According to MACE-MPA-0+D3(BJ) (machine-learned potential), zinc metastannate in C2/m has a wavenumber of the lowest-lying optical phonon at the Brillouin zone centre (negative if imaginary) of 71.48 cm⁻¹.
At the PET-MAD-S 1.6 (machine-learned potential) level, Ga3AlAs2Bi2 in P3m1 shows a wavenumber of the lowest-lying optical phonon at the Brillouin zone centre (negative if imaginary) of 32.53 cm⁻¹.
At the PET-OMat-S (machine-learned potential) level, MoSiC2 in P3m1 shows a wavenumber of the lowest-lying optical phonon at the Brillouin zone centre (negative if imaginary) of 67.00 cm⁻¹.
At the PET-OMAD-S (machine-learned potential) level, Ba2SbI in P4/mmm (+2.4% biaxial (001) strain at constant perpendicular cell length) shows a wavenumber of the lowest-lying optical phonon at the Brillouin zone centre (negative if imaginary) of 29.39 cm⁻¹.
At the PBE level, wurtzite gallium antimonide in P6_3mc shows a wavenumber of the lowest-lying optical phonon at the Brillouin zone centre (negative if imaginary) of 39.11 cm⁻¹.
At the SevenNet-0 (machine-learned potential) level, ordered FeSn0.25Si0.75 in R3 shows a wavenumber of the lowest-lying optical phonon at the Brillouin zone centre (negative if imaginary) of 114.6 cm⁻¹.
According to MACE-MPA-0 (machine-learned potential), Ag2GeTe3 in Cc has a wavenumber of the lowest-lying optical phonon at the Brillouin zone centre (negative if imaginary) of 23.49 cm⁻¹.
According to PBE+D3(BJ), Al2AsSb in R3m has a wavenumber of the lowest-lying optical phonon at the Brillouin zone centre (negative if imaginary) of 58.36 cm⁻¹.
At the rev-vdW-DF2 level, moschelite (mercurous iodide) in I4/mmm shows a wavenumber of the lowest-lying optical phonon at the Brillouin zone centre (negative if imaginary) of 26.38 cm⁻¹.
At the LDA level, 2H-Si0.5Ge0.5 (-2.4% uniaxial deformation along [11-20]) shows a wavenumber of the lowest-lying optical phonon at the Brillouin zone centre (negative if imaginary) of 70.78 cm⁻¹.
According to PBEsol, Hg2SSe in P3m1 (-2.4% biaxial strain in the (0001) plane) has a wavenumber of the lowest-lying optical phonon at the Brillouin zone centre (negative if imaginary) of 19.37 cm⁻¹.
At the PBE+D3(BJ) level, Se2S in C2 (biaxial ε_∥ = -2%, (001) plane) shows a wavenumber of the lowest-lying optical phonon at the Brillouin zone centre (negative if imaginary) of 130.4 cm⁻¹.